formula & system & functional & remark & average Ca bond length [angstrom] & shortest Ca bond length [angstrom] & effective CN of Ca atoms & largest Ca displacement magnitude u$_{max}$ from ideal positions [angstrom] & average Ti bond length [angstrom] & shortest Ti bond length [angstrom] \\
\hline
perovskite CaTiO3 with 1 Zn for Ti and 2 Ta for Ti in 8 formula units & lowest arrangement found, stress-free, space group P1 & r2SCAN+rVV10 & not checked against measurements & 2.451 & 2.268 & 7.3 & 0.33 & 1.956 & 1.844 \\